Computed values

Calculations on a lead substitutional on silver in Ag2MnSnS4 [I-42m] (1 in 8) with N12 (remark: doubtful: it includes the strain energy of another functional's geometry) yield a substitution energy of 0.21 eV.
With HSEsol, we obtain for BaNiGe2 [P21/m] a near-Fermi-level density of states (DOS, window half-width ≈ 0.4 eV) of 0.442 states/eV per atom.
Calculations on the (1 0 0) facet of YPd2Sn2 [P4/nmm] (8.8 Å film) with r2SCAN yield a near-Fermi-level density of states (DOS, window half-width ≈ 0.2 eV) of 0.521 states/eV per atom.
With r²SCAN+SOC, we obtain for the (1 1 0) facet of Nb2Mo3 [P4/mmm] (6.7 Å film) a near-Fermi-level density of states (DOS, window half-width ≈ 0.2 eV) of 1.096 states/eV per atom.
With rVV10, we obtain for TaNi3 [R-3m] (remark: doubtful: it includes the strain energy of another functional's geometry) an E_form of -0.29 eV per atom.
Calculations on Cd substituting for Sn (site 1 of 8) in AuCuSn2 [P3m1] (1 in 24) with LDA (remark: doubtful: it includes the strain energy of another functional's geometry) yield a substitution energy of 0.30 eV.
Calculations on ScTaN2 [P6_3/mmc] with MACE-MPA-0 (machine-learned potential) yield a mean atomic volume of 10.8 Å^3/atom.
With HSE06, we obtain for a neutral selenium antisite on the sulfur site (site 1 of 2) in Cd2Zn2S3Se [Amm2] (32-atom cell, from the pure elements) (remark: doubtful: it includes the strain energy of another functional's geometry) a formation energy of 0.12 eV.
Calculations on a neutral cobalt antisite on the nickel site (site 2 of 2) in FeCo8Ni3 [P-31m] (36-atom cell) with PBEsol yield a near-Fermi-level density of states (DOS, window half-width ≈ 0.4 eV) of 1.074 states/eV per atom, a spin polarization P close to the Fermi level of -56.37 %, a total spin magnetic moment of the cell of 53.37 Bohr magnetons and a maximum spin magnetic moment on a single atom of 2.449 Bohr magnetons.
Calculations on Fe2CoPt [I-4m2] with PBEsol yield a wavenumber of the lowest-lying optical phonon at the Brillouin zone centre (negative if imaginary) of 157.2 cm-1.
Calculations on a phosphorus substitutional on antimony (site 4 of 5) in Al6AsSb5 [Cm] (1 in 30) with r2SCAN yield an a-axis lattice constant of 18.70 Å, a b of 4.297 Å, a unit-cell parameter c of 8.592 Å, a doped-site bond distance d_avg, averaged over the 4 nearest neighbours of 2.436 Å and a relative change in volume per atom of -1.012 %.
Calculations on Sc3Hf3MnSe2 [P-62m] with rVV10 yield a mean atomic volume of 19.8 Å^3/atom.
With r²SCAN+rVV10, we obtain for SnGeIn4Te8 [C2/m] a mean atomic volume of 30.8 Å^3/atom.
Calculations on the (1 0 0) facet of AuAg8 [I4/mmm] (17.2 Å film) with GAM (remark: doubtful: it includes the strain energy of another functional's geometry) yield an E_surf of 0.75 J/m2.
Calculations on Ge substituting for As (next to 2 Ga and 2 In) in In3GaAs3Sb [Pmm2] (1 in 12) with BEEF-vdW (remark: doubtful) yield a substitution energy of 0.89 eV.
Calculations on the (110) surface of Hf3Co2Cu [P4/mmm] (4.4 Å film) with PET-OMat-S (machine-learned potential) yield an E_surf of 1.38 J/m2.
With r2SCAN, we obtain for Nb substituting for W in Zr3WN6 [Cmc21] (1 in 4) (remark: doubtful) a substitution energy of 0.59 eV.
Calculations on neutral interstitial carbon in HfZr4Ag [P4/mmm] (24-atom cell) with PBEsol yield a near-Fermi-level density of states (DOS, window half-width ≈ 0.4 eV) of 0.975 states/eV per atom.
With HSE06, we obtain for a neutral lithium antisite on the niobium site in Li5NbO5 [C2/c] (44-atom cell) a mean outward relaxation of the nearest neighbours around the defect of -0.032 Å and a maximum host-atom displacement of 0.621 Å.
With LDA, we obtain for MnIr5 [Cmmm] a near-Fermi-level density of states (DOS, window half-width ≈ 0.2 eV) of 0.873 states/eV per atom, a spin polarization P close to the Fermi level of 19.46 % and a maximum spin magnetic moment on a single atom of 2.047 Bohr magnetons.
Calculations on a hafnium substitutional on magnesium in zincblende magnesium telluride (1 in 16) with TASK yield a total spin magnetic moment of the cell of 1.988 Bohr magnetons and a maximum spin magnetic moment on a single atom of 1.343 Bohr magnetons.
With PBEsol, we obtain for the (1 0 0) facet of SrAu2ZnSn [I-4m2] (4.4 Å film) a workfunction of 3.67 eV.
Calculations on a titanium substitutional on iridium in CuIrS2 [P2_1/m] (1 in 8) with r²SCAN+D3(BJ)-ATM yield a total spin magnetic moment of the cell of 1 Bohr magnetons and a maximum spin magnetic moment on a single atom of 0.789 Bohr magnetons.
Calculations on an antimony substitutional on bismuth in a sheet of MgZnBi (1 in 8) with vdW-DF2 (remark: doubtful) yield a workfunction of 4.68 eV.
With SevenNet-0 (machine-learned potential), we obtain for Nb4Pt [C2/m] a mean atomic volume of 17.6 Å^3/atom.
Calculations on the (100) surface of GdCrO3 [Pnma] (11.0 Å film) with HISS (remark: not the ground state) yield an ionization energy of 6.73 eV.
Calculations on PdSeI2 [P2_1/m] with r²SCAN+D3(BJ) yield a near-Fermi-level density of states (DOS, window half-width ≈ 0.4 eV) of 0.254 states/eV per atom.
Calculations on the (11-20) surface of SnSi3C2Ge2 [P3m1] (5.4 Å film) with PBEsol yield a workfunction of 4.80 eV.
Calculations on Co2Ni3Pd3 [P2/m] with EAM (force field) yield a compression modulus of 160 GPa.
With HSE12, we obtain for AgCu7 [Cmmm] a near-Fermi-level density of states (DOS, window half-width ≈ 0.4 eV) of 0.205 states/eV per atom.
With PBEsol, we obtain for the (1 0 1) facet of ScTi2Co3 [P4/mmm] (11.3 Å film) a workfunction of 3.70 eV.
Calculations on an ultrathin sheet of ZrS2 (zirconium disulfide) with r²SCAN+rVV10 yield an ionization energy of 6.80 eV.